## Cu₈O₂SeS (F4̄3m, #216)
DFT (PBEsol) results
ρ: 5.523 g cm⁻³
mean distance to the closest neighbouring atom: 1.889 angstrom
unit-cell parameter a: 9.219 angstrom
average distance between S and its 4 nearest neighbours: 2.130 angstrom
average distance between Se and its 4 nearest neighbours: 2.182 angstrom